First-principles data

TaWSe4 (P-3m1) by PBE+D3(BJ) => density 9.151 g/cm^3, mean distance to the closest neighbouring atom 2.564 Å, a-axis length 3.351 Å, lattice parameter c 25.41 Å, average W-site bond length (6 nearest neighbors) 2.547 Å; vs experimental value: W0.50Ta0.50Se2 (alloy, CdCl2 type, R-3m): density 8.999 g/cm³ (powder, X-ray density)
In3B5N8 (P3m1) by r²SCAN+D3(BJ) => density 4.666 g/cm^3, mean distance to the closest neighbouring atom 1.798 Å, a-axis length 2.642 Å, lattice parameter c 30.05 Å, average In-site bond length (first coordination sphere) 2.268 Å
L12 Pt3Ni (Pm-3m) by DFT (LDA) => density 19.43 g/cm^3, mean distance to the closest neighbouring atom 2.690 Å, a-axis length 3.804 Å, average Ni-site bond length (12 nearest neighbors) 2.690 Å
PtPdSi (F-43m) by DFT (PBE) => density 11.57 g/cm^3, mean distance to the closest neighbouring atom 2.486 Å, a-axis length 5.741 Å, average Pd-site bond length (4 nearest neighbors) 2.486 Å